Computed values

[vdW-DF3-opt2] Al2 As1 In4 P5 [P3m1, trigonal], -1.6% equibiaxial strain in (0001): calculated bandgap energy = 0.6 eV
[hybrid DFT (HSE06)] Ba1 Ca5 O6 [C2/m, monoclinic], +1.5% equibiaxial strain in (001): calculated bandgap energy = 4.9 eV